Computed values

HSE06 at r2SCAN's lattice predicts that a C–H defect pair (C_O–H_i) in ferroelectric orthorhombic hafnium oxide (charge +3, at a 3-fold site of O, C1 symmetry, local vibrational mode: the 3rd highest of 5, a bend or wag of H across its bond to C) has a harm. freq. of 1207 1/cm.
a mean-field microkinetic model on rev-vdW-DF2 (worse than guessing on published processes) gives thermal ALD of Cu from [Cu(MeNC(Me)NMe)]2 and O2 (precursor first) on Cu(111) (doses: 10 Pa for 2 s then 100 Pa for 10 s, with 5 s purges, Me-amd: N,N'-dimethylacetamidinate) (remark: this model missed its lab check; the growth of metal is probably false, as such processes give oxides; the precursor already loosens a ligand as it lands; the model has no sink for the precursor's carbon, so any that stays limits growth; saturation is unsure, as dense layers rebuild the surface; unlimited, CVD-like growth from an endless supply of gas) a net Cu atom uptake per ALD cycle at 300 °C of 23000 atoms/nm².
r²SCAN gives an O atom (bonded to 1 In and 3 Zn; 2.91 Å from the defect) at an O vacancy (charge +2; the missing O was bonded to 3 In and 1 Zn; nearest metals In at 2.2 Å, Zn at 2.2 Å, In at 2.5 Å, In at 2.5 Å and Zn at 3.2 Å) in amorphous indium zinc oxide with an atomic In:Zn ratio of 1:2 (remark: not checked against measurements; a learned potential made the glass; includes a lasting rearrangement of the glass; without the cell's charged background, about 0.2 eV higher per unit of positive charge; with the core hole its sign may differ) an O 1s binding energy shift in the initial-state approximation, relative to the O mean in the pristine film of 0.23 eV and an O 1s binding energy shift without final-state effects, relative to the same atom in the absence of the defect of 0.40 eV.
ωB97X-D3(BJ) predicts that the transition state of the gas-phase protolysis Rh(CH2CHCH2)3 + CH3C(O)OH → Rh(CH2CHCH2)2(CH3C(O)O) + CH3CHCH2 (singlet path) has a length of the breaking Rh–C bond of 2.36 angstrom, a Mayer bond order for the Rh-C bond being cleaved of 0.47, a length of the breaking H–O bond of 1.23 angstrom, a Mayer bond order for the H-O bond being cleaved of 0.45, a length of the developing rhodium–oxygen bond of 2.18 angstrom and a Mayer's bond order for the nascent rhodium-oxygen bond of 0.37.
harmonic transition-state theory on r2SCAN+rVV10//rev-vdW-DF2 gives the reaction cyclo[C(CH2CH3)(SiI)CHCHCHCH]* → cyclo[C(CH2CH3)(Si)CHCHCHCH]* + I* on Co/Si-terminated CoSi2(110) (remark: the same calculation in rev-vdW-DF2 missed its lab check on barriers) a log10(kf/s⁻¹) at 200 °C of 8.0, a log10(kf/s⁻¹) at 300 °C of 9.0, a log10(kf/s⁻¹) at 400 °C of 9.6 and a log10 kb (s⁻¹ per site, unit coverages) at 300 °C of 4.0.
TASK predicts that an O vacancy beside 2 La dopants that replace 2 Hf near the m-HfO2(001)/amorphous SiO2 interface (0.7 Å into the monoclinic HfO2 from interface 1) (remark: one site in one model; one charge is only metastable; involves a charge at which the stack's own anions bond to each other; the same calculation in HSE06 missed its lab check) has a defect level (+2/+1) measured from the valence band edge of monoclinic HfO2 of -0.24 eV and a defect level (+2/0) measured from the valence band edge of monoclinic HfO2 of -0.51 eV.
LAK on r2SCAN geometries gives a Ga atom (with a share of the trapped electrons; neighbours O at 1.79, 1.91 and 2.03 Å; nearest metal Ga at 2.43 Å; 1.8 Å from the defect) at an O vacancy (charge 0; the missing O was bonded to 1 In and 2 Ga; nearest metals Ga at 1.3 Å, Ga at 1.8 Å, In at 2.4 Å, Ga at 3.3 Å and Ga at 3.6 Å) in amorphous In-Ga oxide (In:Ga = 1:5) (remark: such values missed their lab check; a learned potential made the glass) a C_Q(⁷¹Ga) of -36.1 MHz and an asymmetry ηQ of the quadrupole coupling tensor of 0.57.
DD-r2SCAN gives a P–C defect pair (P_C–C_i) in 4H-silicon carbide (on the quasi-cubic site of C, net spin 1 μB at charge +2 and 0 μB at charge +1, in a metastable form at charge +1) (remark: the pair isn't bound at some charges; such values missed their lab check) a full width at half maximum of the emission band at 0 K for electron capture at charge +2 of 0.33 eV and an emission bandwidth at 0 K for hole capture by a center of charge +1 of 0.45 eV.
HSE06-D3(BJ) on r2SCAN+rVV10 geometries predicts that a bilayer of GaSe-type GaInS2 (S-Ga-In-S from the bottom) on ZrS2 in AbC BaaB stacking (sites lettered from the bottom, anions in capitals, strained to a common lattice) (remark: not checked against measurements) has a dipole potential step (upper vacuum relative to lower vacuum) of -471.6 mV.
r²SCAN gives a Zn atom (bonded to 5 O; 3.42 Å from the defect) at interstitial H (charge +1; as a hydroxyl; nearest metals Ga at 2.4 Å, In at 2.6 Å, Zn at 2.7 Å, Ga at 2.9 Å and Zn at 3.4 Å) in low-density a-InGaZnO4 (ρ = 5.24 g/cm³) (remark: not checked against measurements; a learned potential made the glass; without the cell's charged background, about 0.2 eV higher per unit of positive charge; with the core hole its sign may differ) a Zn 1s binding energy shift in the initial-state approximation, relative to the Zn mean in the pristine film of -0.23 eV and a Zn 1s binding energy shift without final-state effects, relative to the same atom in the absence of the defect of -0.03 eV.
HSE06 ΔSCF on r2SCAN geometries predicts that an O atom (neighbours Ga at 1.87 Å (which has 4 O), Zn at 1.92 Å (4 O), Zn at 1.97 Å (4 O), Zn at 2.06 Å (4 O)) in amorphous In-Ga-Zn-O (In:Ga:Zn = 1:2:1) (defect-free, quenched sample 7) (remark: not checked against measurements; a learned potential made the glass) has a ΔBE(O 1s) relative to the O mean in the defect-free film of 0.84 eV.
PBEsol ΔSCF on r2SCAN geometries gives an Al–Bi defect pair (Al_Ge–Bi_Ge) in α-germanium (at the measured lattice, charge 0, atom: Bi with 1 Al at 2.68 Å and 3 Ge at 2.68 Å, part of the defect) (remark: such values missed their lab check, which had only other elements; one k-point can split like atoms by about 0.3 eV; the frozen core may make Bi's shifts too large) a Bi 4f XPS chemical shift vs. Bi on the Ge site (q = +1) of -0.40 eV.
PBEsol on r2SCAN+rVV10 geometries gives a shorted capacitor of polar (Pca21) Hf0.5Zr0.5O2 (001) between Ta-ended TaN(111) electrodes (8 cation planes thick, ordered alloy, rock-salt TaN strained to fit the film, abrupt single-domain model, polarization counted from cubic fluorite, with 1/2 O removed for each outermost cation at its top interface, polarized toward the top interface) (remark: not checked against measurements; an electrode reconstructed; an electrode reconstructed in the reference capacitor) a top-interface CBO shift from the stoichiometric-interface value of -1.12 eV.
r2SCAN+rVV10//rev-vdW-DF2 predicts that the reaction CCHCHCHCCHCHC* + O* → CCHCHCCCHCHC* + OH* on the Pt(111) surface (remark: the same calculation in rev-vdW-DF2 missed its lab check) has an energy barrier measured from the isolated adsorbed reactants of 1.31 eV.
DD-PBE0 on HSE06 geometries gives Al on Zr's site next to W on Hf's site in HfZrO4 in Pc (polar orthorhombic phase, Hf and Zr in alternate (001) planes, charge -3, spin 1, about C1 symmetry, nucleus: Zr with 7 O at 2.04 to 2.29 Å, 3.44 Å from the atom with the most spin) (remark: hardly checked against measurements for such a metal; the isotropic part is numerically unsure by about 3 MHz; the isotropic part lacks core polarization) an a_iso(⁹¹Zr) of -7.43 MHz.
r2SCAN ΔSCF on r2SCAN+rVV10 geometries gives a C atom (in C4H12N2Sn; bonded to 3 H and N; one of 4 alike) of the adsorbed product of the step O-H* + O-Sn(NMe2)3* → (O)2Sn(NMe2)2* + HNMe2 (earlier: Sn(NMe2)4 binds at O-H and loses NMe2 as HNMe2) on (010)-oriented β-Ga2O3 with a hydroxylated surface (terminal OH: 5.8 × 10¹⁴ cm⁻², bridging OH: 5.8 × 10¹⁴ cm⁻²) (coverage 0.73 per nm²) (remark: not checked against measurements; the product may have lower forms) a C 1s XPS peak shift in binding energy, referenced to the C site bonded to 3 H and N in the gas-phase TDMASn precursor of -1.00 eV, a C 1s XPS binding energy shift due to initial-state effects, relative to C attached to 3 H and N in tetrakis(dimethylamino)tin (TDMASn) vapor of -0.05 eV and a ΔEFS, final-state part of the C 1s CLS referenced to C bound to 3 H and N in gaseous Sn(N(CH3)2)4 of -0.95 eV.
transition-state theory on HSE06-D3(BJ)//r2SCAN+rVV10 with a ωB97M-V cluster correction predicts that the etch step (*O)2SiF2 + HCl(g) → (*O)SiClF2 + *OH (HCl breaking the Si-O back bond; once the site has reacted with 2 HF) on bare α-quartz SiO2(0001), closed by siloxane bridges (1.44 nm² cell) (remark: r2SCAN+rVV10 missed its lab check on barriers) has a log10 of the reaction rate per free site in s⁻¹ from the gas phase at 1 Torr and 25 °C of -17.0, a log10 of the reaction rate per free site in s⁻¹ from the gas phase at 1 Torr and 250 °C of -8.8, a log10 of the reaction rate per free site in s⁻¹ from the gas phase at 1 Torr and 600 °C of -4.3, a log10(k/s⁻¹) for barrier crossing from the adsorbed state at 25 °C of -11.4 and a log10(k/s⁻¹) for barrier crossing from the adsorbed state at 250 °C of -1.8.
collision-limit rate theory on PBE0-D3(BJ)//ωB97X-D3(BJ) predicts that the gas-phase proton-transfer reaction Ga(OH)2F + H2O → Ga(OH)3 + HF (remark: the same calculation in ωB97M-V missed its lab check on rates; no saddle was found, and the real rate may be far lower) has an upper limit to log₁₀ k at 100 °C (high-pressure limit, k in cm³ molecule⁻¹ s⁻¹) of -13.5, an upper limit to log₁₀ k at 200 °C (high-pressure limit, k in cm³ molecule⁻¹ s⁻¹) of -12.7, an upper limit to log₁₀ k at 300 °C (high-pressure limit, k in cm³ molecule⁻¹ s⁻¹) of -12.1 and an upper limit to log₁₀ k at 400 °C (high-pressure limit, k in cm³ molecule⁻¹ s⁻¹) of -11.7.
TASK on r2SCAN geometries gives the F-43m phase of GaSb with Ge-for-Sb substitution at 6.25% of the Sb positions (doping level 1.1×10²¹ cm⁻³) (periodic array of neutral dopants, at the undoped r2SCAN+rVV10 lattice, no spin-orbit coupling) (remark: not checked against measurements) a penetration of the Fermi level into the valence band of the impurity-free host with as many holes in a uniform negative background of 0.413 eV.
RPBE ΔSCF on r2SCAN+rVV10 geometries predicts that an O atom (bonded to C, and to 3 Ta of the surface) of intact adsorbed HCOOH on Ta(110) (clean surface) (coverage 0.81 per nm²) has an O 1s core-level binding energy relative to EF (calibrated against one experimental peak) of 532.19 eV.
RPBE//rev-vdW-DF2 predicts that decomposition of adsorbed CH2C(N)NC to adsorbed CH2CN and adsorbed CN on Al/Ru-terminated RuAl(110) (remark: not checked against measurements) has an energy of reaction with all species adsorbed separately of -0.01 eV.
r2SCAN+rVV10//rev-vdW-DF2 gives the reaction CH2CHCH* + O* → CHCHCH* + OH* on the Rh(100) surface (remark: not checked against measurements) an energy of reaction with all species adsorbed separately of -0.26 eV.
rev-vdW-DF2 gives the band of the antisymmetric C-H stretch of CH3 bonded to Si (6 modes per cell) at the reacting site after the step O-H* + SiMe3(NMe2) → O-SiMe3* + HNMe2 on hydroxylated monoclinic ZrO2(001) slab carrying 7.5 bridging OH groups per square nanometer (1.1 nm² cell) (remark: not checked against measurements; the product may have lower forms) an infrared intensity per cell for polarization perpendicular to the surface of 21 km/mol.
r2SCAN molecular dynamics gives the recoil ejection of Mo from the surface of molybdenum (110) (clean starting surface, added nitrogen coverage 4.8 nm⁻²) (kick along the outward normal to the Mo atom, which has 10 Mo-Mo and 2 Mo-N bonds to the surface and lies 0.94 Å below the highest atom, 0.84 nm² cell at 0 K) (remark: this method missed its lab check on differences between elements' cohesive energies; it probably has to squeeze past another atom) a recoil energy at the ejection threshold of 10.2 eV and a ratio of the threshold recoil energy Tth to the fixed-atom removal energy E_rem of 1.19.